Calculated properties

a free-standing (-111) film of 6 cation layers cut from monoclinic (P21/c) HfO2 (bare, doped with 2 N for O and 1 O vacancy per 44 Å² cell, dopants in the middle layers) was studied in r2SCAN+rVV10 (remark: not checked against measurements), where its mean number of cations bound to N equals 4, its mean distance from N to its bonded neighbours equals 2.125 Å, its mean N Bader charge equals -1.69 e, its shortest distance from O vacancy to N equals 2.23 Å, its shortest interatomic distance d(N–N) equals 3.68 Å and its average change in the vectors between bonded atoms far from any dopant equals 0.03 Å.

Within r2SCAN+rVV10, a freestanding ZrO2 membrane with (001) faces and 6 cation layers, derived from the polar oIII polymorph (Pca2_1) (polar axis c, 1×2 cell, with 2 × (OH⁻ added on the positive face and H⁺ added on the negative face), doped with 2 N for O and 1 O vacancy per 53 Å² cell, dopants in the outermost cation layer at the polarization's positive face) (remark: not checked against measurements; includes a lasting rearrangement of the host) is found to have a mean number of cations bound to N of 4, a mean distance from N to its bonded neighbours of 2.170 Å, a mean N Bader charge of -1.71 e, a mean number of cations bound to NH2 of 2, a mean bond length of NH2 of 2.28 Å and a mean Bader charge of NH2 of -0.62 e.

a freestanding Hf0.5Zr0.5O2 membrane with (100) faces and 6 cation layers, derived from the polar oIII polymorph (Pca2_1) (polar axis c, Hf and Zr in alternate planes, 1×2 cell, bare, doped with 2 N for O and 1 O vacancy per 51 Å² cell, dopants in the second cation layer at the face with the lower vacuum level before doping) was studied in r2SCAN+rVV10 (remark: not checked against measurements), where its mean number of cations bound to N equals 4, its mean distance from N to its bonded neighbours equals 2.125 Å, its mean N Bader charge equals -1.69 e, its shortest interatomic distance d(N–N) equals 4.00 Å, its smallest separation between nitrogen and a vacant oxygen site equals 2.52 Å and its average change in the vectors between bonded atoms far from any dopant equals 0.05 Å.